{"formula": "Li2SrCaMg2Si2N6", "sg": "C2", "xc": "DFT (LDA)", "remark": "doubtful: it includes the strain energy of another functional's geometry", "formation energy from the elements [eV atom⁻¹]": -1.47}
{"formula": "Na2Zn2SbAs", "sg": "P-4m2", "xc": "SevenNet-l3i5 (machine-learned potential)", "formation energy from the elements [eV atom⁻¹]": -0.25}